Crystal; Symmetry; Method; Result
tetragonal YCu4Al8; I4/mmm; DFT (PBE); atomic volume 15.4 A^3/atom
RaAg2CdSb2; P21/m; r²SCAN+rVV10; formation energy per atom -0.44 eV per atom